First-principles data

Compound; Space group; System; Theory; Remark; Result
Mn5W; C2/m; -; r²SCAN; doubtful: it includes the strain energy of another functional's geometry; E_f 0.4 eV/atom
AlCd3ScO6; R3m, rhombohedral; at 16 GPa; optB88-vdW; -; theoretical minimum direct band gap 0.793 eV
LiNa2O3; Cm, monoclinic; -; r²SCAN; -; theoretical electronic band gap 2.2 eV
Na2HgBr3Cl; Amm2; -; GGA-PBEsol; -; bulk modulus 15 GPa
ScZrN; P3m1; -; r2SCAN-L; -; theoretical electronic band gap 0.0 eV
CdZn2SSe2; Cm; +3% uniaxial strain along [100]; r²SCAN; -; "E_strain 5.561 meV/atom; axial stress under uniaxial loading (tensile positive) 2.552 GPa"
In2BP3; I-4m2; -3% uniaxial strain along [001]; SOGGA; doubtful: the gap is so narrow that the bands may be crossed or inverted; theoretical minimum direct band gap 0.146 eV
GaCsSe2; C2, monoclinic; -; r2SCAN+D3(BJ)-ATM; doubtful; hole conductivity effective mass (directional harmonic mean) 1.646 m₀
MgZnHfO4; Cm; -; r²SCAN; -; "hole conductivity effective mass (directional harmonic mean) 1.136 m₀; highest Gamma-point phonon wavenumber of the calculated cell 736.8 cm-1; excess enthalpy over a mechanical mixture of C2/m Zn2HfO4 and C2/m Mg2HfO4 4.516 meV/atom"
IrSrGe2; R-3m, rhombohedral; -; HSE12s; -; "density of states N(E) averaged over approximately EF ± 0.2 eV 0.523 states/eV per atom; ⟨vF⟩ 4.797 10⁵ m/s"
LaGe2TaO8; I-4m2; -; SCAN; -; volume per atom 13 Å3/atom
InTlNa2F6; R3, rhombohedral; -; MS0; doubtful: it includes the strain energy of another functional's geometry; E_f -2.5 eV/atom
Zr2HfN4; Cm, monoclinic; -; GGA-PBEsol; doubtful; hole conductivity effective mass (directional harmonic mean) 0.664 m₀
ZnCd3S4; R3m, rhombohedral; -; r²SCAN; -; "lowest zone-centre optic mode frequency (negative when imaginary) 33.84 cm-1; κl,avg (300 K) 7.485 W m-1 K-1; κL perpendicular to c at 300 K 7.782 W m-1 K-1; isotopically pure lattice thermal conductivity κ_pure at 300 K, averaged over x, y and z 7.755 W m-1 K-1"
Sr4ZrPb3O12; P-1; +1.6% biaxial strain in the (010) plane, other dimensions held; r²SCAN; -; "average nearest-neighbor distance 2.228 Å; d_min(Sr–first shell) 2.528 Å; d_max from Sr to its first coordination shell 3.025 Å"
Li2SrTe2; P-3m1; -; GGA-PBEsol; -; ε(0) 10